First-principles data

| crystal | system | functional | remark | stable charge with the Fermi level at the VBM of amorphous InGaZn4O7 [e] | stable charge with the Fermi level at the CBM of amorphous InGaZn4O7 [e] |
|---|---|---|---|---|---|
| N-decorated O vacancy near the interface of amorphous Al2O3 on amorphous InGaZn4O7 | 2.2 Å from interface 1 on the amorphous InGaZn4O7 side | TASK | one site in one model; shallow levels aren't counted; includes a wider rearrangement of the stack | 3 | -1 |
| O vacancy with 2 added H atoms near the amorphous HfO2/amorphous InGaZn4O7 interface | 6.7 Å from interface 1 on the amorphous InGaZn4O7 side | TASK | one site in one model; shallow levels aren't counted; the passivant doesn't stay bonded at the defect; includes a wider rearrangement of the stack | 4 | 2 |